Simulation summary

DFT-HSE06 gives the Si vacancy (V_Si) near the SiO2/4H-SiC(11-20) interface (3.8 Å into the 4H-SiC from interface 1, at a site bonded to 4 C) (remark: one site in one model; one charge is only metastable; this method missed its lab check) a vertical -3-to--4 level measured from the valence band maximum of 4H-SiC of 3.85 eV, a Franck-Condon shift in the final state of the -3 → -4 charge transition of 0.44 eV, a vertical -4-to--3 level measured from the valence band maximum of 4H-SiC of 3.03 eV, a Franck-Condon shift in the final state of the -4 → -3 charge transition of 0.38 eV and a total mass-weighted displacement, -3/-4 of 0.9 amu^½ Å. rev-vdW-DF2 predicts that CH3CH(CH3)NCHCHNC(CH2)CH3(ads) on NiAl(100) with Al termination (remark: this method missed its lab check) has a binding energy to the surface (negative if bound) of -5.02 eV and an E_f [CH4(g)/NH3(g)/H2(g) reference] of 4.60 eV.